CePtBi (space group F-43m) | r2SCAN+rVV10 | mean on site force constant (Ce): 134 N/m | mean on site force constant (Pt): 71 N/m | mean on site force constant (Bi): 112 N/m
Ca$_{2}$Sn$_{3}$O$_{8}$ (space group C2/m), temp. 600 K | DFT-r2SCAN | cubic forces at classical thermal displacements percent of harmonic: 21 | four phonon percent of heat carrying phonons scattering: 6 | tunnelling percent of conductivity: 9
ZnB4O7 (space group Cmcm) | DFT-r2SCAN | isochoric specific heat at 298 K: 0.677 J/(g K)
AlZnGd3S7 (space group P63) | DFT-r2SCAN | rms displacement at 298 K (Gd, c): 0.096 Å | rms displacement at 298 K (Gd, perpendicular to c): 0.093 Å | rms displacement at 298 K (Zn, c): 0.160 Å | rms displacement at 298 K (Zn, perpendicular to c): 0.101 Å | rms displacement at 298 K (Al, c): 0.080 Å | rms displacement at 298 K (Al, perpendicular to c): 0.093 Å
CuSiAsS (space group R3m) | DFT-r2SCAN | static permittivity: 12
titanite-type CaGe$_{2}$O$_{5}$ (space group C2/c) | DFT-r2SCAN | strongest Raman line: 828 cm-1 | strongest Raman line percent of area: 21 | strongest Raman line efficiency: 67 ×10⁻⁹ per cm per sr | total Raman efficiency: 320 ×10⁻⁹ per cm per sr | mean electronic permittivity: 3.54
InGeSe$_{3}$ (space group P$\bar{3}$1m), negative charge carriers (e⁻) | HSE06 + SOC | Seebeck coefficient at 900 K (doping 1e+18 per cm³): -393 μV/K | Seebeck coefficient at 900 K (doping 1e+19 per cm³): -206 μV/K | Seebeck coefficient at 900 K (doping 1e+20 per cm³): -82 μV/K
Cu$_{3}$AsSe$_{3}$S (space group Cm) | DFT-r2SCAN | mean on site force constant (Cu): 72 N/m | mean on site force constant (As): 155 N/m | mean on site force constant (Se): 118 N/m | mean on site force constant (S): 127 N/m
NdZnPO (space group R$\bar{3}$m) | DFT-r2SCAN | energy of formation: -2.0 eV/atom
TaIrSi (space group F$\bar{4}$3m) | DFT-r2SCAN (remark: without LO-TO splitting) | top optical phonon: 286 cm-1
NaCrSe$_{2}$ (space group R$\bar{3}$m) | DFT-r2SCAN | rms displacement along one axis at 0 K (Na): 0.071 Å | rms displacement along one axis at 0 K (Cr): 0.042 Å | rms displacement along one axis at 0 K (Se): 0.041 Å
YGe$_{2}$ (space group Cmmm), temp. 300 K | DFT-r2SCAN | frequency below which heat is carried in 100 nm grains (50%): 69 cm-1 | frequency below which heat is carried in 100 nm grains (90%): 147 cm-1
Ca$_{2}$WO$_{5}$ (space group C2), p-type transport | HSE06 + SOC | Seebeck coefficient at 900 K (doping 1e+18 per cm³): 818 μV/K | Seebeck coefficient at 900 K (doping 1e+19 per cm³): 620 μV/K | Seebeck coefficient at 900 K (doping 1e+20 per cm³): 422 μV/K | Seebeck coefficient at 900 K (doping 1e+21 per cm³): 227 μV/K
ZnAlON (space group Pca2$_{1}$) | DFT-r2SCAN (remark: signs depend on the cell's orientation) | electrons' part of the Pockels coefficient (r33): 0.02 pm/V | electrons' part of the Pockels coefficient (r51): 0.08 pm/V | electrons' part of the Pockels coefficient (r13): 0.08 pm/V | electrons' part of the Pockels coefficient (r23): 0.30 pm/V | electrons' part of the Pockels coefficient (r42): 0.25 pm/V
DyRu2Si2 (space group I4/mmm) | DFT-r2SCAN | highest phonon energy: 50 meV
Ta$_{4}$NbRh (space group Cmmm) | PBEsol + SOC | plasma energy (a): 5.4 eV | plasma energy (b): 3.8 eV | plasma energy (c): 5.2 eV